{"compound": "W-Mo-Pt-Al compound WMoPtAl", "space_group": "F-43m", "method": "EAM (force field)", "polycrystalline longitudinal elastic wave velocity vl [km s⁻¹]": 4.594, "polycrystalline transverse sound velocity [km s⁻¹]": 2.103, "elastic Debye temperature θD [K]": 277.2}
{"compound": "La-Ag-Zn compound La2AgZn3", "space_group": "Cm", "method": "GGA-PBEsol", "polycrystalline longitudinal elastic wave velocity vl [km s⁻¹]": 3.445, "polycrystalline transverse sound velocity [km s⁻¹]": 1.565, "elastic Debye temperature θD [K]": 187.9}
{"compound": "NaSr2InI2Br4", "space_group": "P1", "method": "GGA-PBEsol", "polycrystalline longitudinal elastic wave velocity vl [km s⁻¹]": 2.475, "polycrystalline transverse sound velocity [km s⁻¹]": 1.106, "elastic Debye temperature θD [K]": 110.5}
{"compound": "Hf-Pt-Cu compound HfPtCu4", "space_group": "F-43m", "method": "PET-OMat-S (machine-learned potential)", "polycrystalline longitudinal elastic wave velocity vl [km s⁻¹]": 4.383, "polycrystalline transverse sound velocity [km s⁻¹]": 2.217, "elastic Debye temperature θD [K]": 310.6}
{"compound": "GaB4N3P2", "space_group": "Imm2", "method": "GGA-PBEsol", "polycrystalline longitudinal elastic wave velocity vl [km s⁻¹]": 9.863, "polycrystalline transverse sound velocity [km s⁻¹]": 5.775, "elastic Debye temperature θD [K]": 908.2}
{"compound": "GaNbO4 (gallium niobium oxide)", "space_group": "I-4", "method": "GGA-PBEsol", "remark": "doubtful", "polycrystalline longitudinal elastic wave velocity vl [km s⁻¹]": 5.305, "elastic Debye temperature θD [K]": 293.6}
{"compound": "Cs3TeO4H", "space_group": "P-43m", "method": "MACE-MPA-0 (machine-learned potential)", "polycrystalline longitudinal elastic wave velocity vl [km s⁻¹]": 2.689, "polycrystalline transverse sound velocity [km s⁻¹]": 1.456, "elastic Debye temperature θD [K]": 161.2}
{"compound": "Nb-Ru-Al compound Nb2Ru3Al", "space_group": "Cmmm", "method": "GGA-PBEsol", "polycrystalline longitudinal elastic wave velocity vl [km s⁻¹]": 6.231, "polycrystalline transverse sound velocity [km s⁻¹]": 3.157, "elastic Debye temperature θD [K]": 429.9}
{"compound": "VMoSi", "space_group": "Ima2", "method": "GGA-PBEsol", "polycrystalline longitudinal elastic wave velocity vl [km s⁻¹]": 7.392, "polycrystalline transverse sound velocity [km s⁻¹]": 4.098, "elastic Debye temperature θD [K]": 569.4}
{"compound": "Sr2LaFeO6 (strontium lanthanum iron oxide)", "space_group": "Fm-3m", "method": "MACE-MPA-0 (machine-learned potential)", "remark": "not the ground state", "polycrystalline longitudinal elastic wave velocity vl [km s⁻¹]": 5.557, "polycrystalline transverse sound velocity [km s⁻¹]": 2.693, "elastic Debye temperature θD [K]": 369.2}
{"compound": "CsRbAu2H6 (cesium rubidium gold hydride)", "space_group": "I-4m2", "method": "GGA-PBEsol", "polycrystalline longitudinal elastic wave velocity vl [km s⁻¹]": 2.131, "polycrystalline transverse sound velocity [km s⁻¹]": 1.201, "elastic Debye temperature θD [K]": 156.6}
{"compound": "FeNi5", "space_group": "Cmmm", "method": "GGA-PBEsol", "polycrystalline longitudinal elastic wave velocity vl [km s⁻¹]": 6.378, "polycrystalline transverse sound velocity [km s⁻¹]": 3.465, "elastic Debye temperature θD [K]": 525.3}
{"compound": "AlIn3P3Sb", "space_group": "Pm", "method": "PET-OMat-S (machine-learned potential)", "polycrystalline longitudinal elastic wave velocity vl [km s⁻¹]": 4.571, "polycrystalline transverse sound velocity [km s⁻¹]": 2.542, "elastic Debye temperature θD [K]": 280.8}
{"compound": "YTl2BiSeS3", "space_group": "Pm", "method": "GGA-PBEsol", "polycrystalline longitudinal elastic wave velocity vl [km s⁻¹]": 3.420, "polycrystalline transverse sound velocity [km s⁻¹]": 1.911, "elastic Debye temperature θD [K]": 212.8}
{"compound": "AlIn3P4", "space_group": "Cm", "method": "GGA-PBEsol", "polycrystalline longitudinal elastic wave velocity vl [km s⁻¹]": 5.223, "polycrystalline transverse sound velocity [km s⁻¹]": 2.828, "elastic Debye temperature θD [K]": 325.8}
{"compound": "Ba-Sr-Zn compound BaSrZn", "space_group": "F-43m", "method": "PET-MAD-S 1.6 (machine-learned potential)", "polycrystalline longitudinal elastic wave velocity vl [km s⁻¹]": 2.003, "polycrystalline transverse sound velocity [km s⁻¹]": 0.948, "elastic Debye temperature θD [K]": 91.42}